DFT results

monoclinic (P21/c) Hf0.25Zr0.75O2 with Sc on 12.5% of the cation sites and compensating vacancies on 3.12% of the O sites, stress-free, one quasi-random Zr21Hf7Sc4O62 cell | r2SCAN+rVV10 | mean Bader charge of Sc: 2.11 e | mean Bader charge of Zr: 2.68 e | mean Bader charge of Hf: 2.71 e | mean Bader charge of O: -1.35 e
monoclinic P21/c Hf₀.₅Zr₀.₅O₂ co-doped with Sc (6.25%) and P (6.25%) on the cation sublattice, cell and ions relaxed to zero stress, single Hf₁₄Zr₁₄Sc₂P₂O₆₄ SQS cell | r2SCAN+rVV10 | mean Bader charge of Sc: 2.12 e | mean Bader charge of Hf: 2.72 e | mean Bader charge of Zr: 2.68 e | mean Bader charge of P: 3.86 e | mean Bader charge of O: -1.37 e
antipolar Pbca phase of Hf₀.₅Zr₀.₅O₂ with 6.25% cation-site Sc and 3.12% anion-site Cl substitution, cell and ions relaxed to zero stress, single Hf₁₅Zr₁₅Sc₂O₆₂Cl₂ SQS cell | r2SCAN+rVV10 | mean Bader charge of Sc: 2.08 e | mean Bader charge of Hf: 2.73 e | mean Bader charge of Zr: 2.68 e | mean Bader charge of O: -1.35 e | mean Bader charge of Cl: -0.70 e